First-principles data

r²SCAN predicts that a neutral Co-on-Ni antisite (site 1 of 4) in IrCoNi4Al6 [I4mm] (24-atom cell) has a mean outward displacement of first-shell atoms from the defect site of -0.012 Å and a maximum change in position of a host atom of 0.044 Å.

r2SCAN+rVV10 gives the Mo(Te)⁰ defect (site 1 of 4) in Mo3TiTe8 [Cm] (24-atom host supercell) a mean outward displacement of first-shell atoms from the defect site of -0.137 Å and a maximum change in position of a host atom of 0.291 Å.

r²SCAN gives a neutral O vacancy (site 2 of 3) in Mn3TeO8 [C2/m] (36-atom cell) (remark: not the ground state) a mean outward displacement of first-shell atoms from the defect site of -0.020 Å and a maximum change in position of a host atom of 0.158 Å.

r²SCAN gives the V(F)⁰ defect (4-fold site) in Li2KF3 [I4/mmm] (54-atom host supercell) a mean outward displacement of first-shell atoms from the defect site of 0.063 Å and a maximum change in position of a host atom of 0.156 Å.

GGA-PBEsol gives the V(Cr)⁰ defect in CrTi3N4 [Pmmm] (32-atom host supercell) a mean outward displacement of first-shell atoms from the defect site of 0.048 Å and a maximum change in position of a host atom of 0.097 Å.

r²SCAN gives the W(Pt)⁰ defect in PtCoW [Imm2] (27-atom host supercell) a mean outward displacement of first-shell atoms from the defect site of -0.021 Å and a maximum change in position of a host atom of 0.165 Å.

r²SCAN gives the V(Ge)⁰ defect (site 11 of 11) in Ge11Si5 [P3m1] (48-atom host supercell) a mean outward displacement of first-shell atoms from the defect site of -0.381 Å and a maximum change in position of a host atom of 0.415 Å.

r²SCAN gives the V(Se)⁰ defect (next to 4 Mo) in Chevrel-phase Mo6NaSe8 (30-atom host supercell) a mean outward displacement of first-shell atoms from the defect site of 0.083 Å and a maximum change in position of a host atom of 0.384 Å.

r2SCAN+D3(BJ) predicts that the S(Sn)⁰ defect (site 1 of 2) in PtSn2TiS8 [P2/m] (24-atom host supercell) has a mean outward displacement of first-shell atoms from the defect site of -0.086 Å and a maximum change in position of a host atom of 0.096 Å.

r²SCAN gives the Cu(In)⁰ defect in InCu2 [Cmcm] (36-atom host supercell) a mean outward displacement of first-shell atoms from the defect site of -0.085 Å and a maximum change in position of a host atom of 0.350 Å.

r²SCAN predicts that the Zn(Ti)⁰ defect in TiZnF6 [Fm-3m] (32-atom host supercell) (remark: doubtful: a reported test of magnetic order or of stability may not show what is said of it) has a mean outward displacement of first-shell atoms from the defect site of 0.075 Å and a maximum change in position of a host atom of 0.075 Å.

r²SCAN gives the V(Te)⁰ defect in NiTeS2 [R-3m] (28-atom host supercell) a mean outward displacement of first-shell atoms from the defect site of 0.046 Å and a maximum change in position of a host atom of 0.314 Å.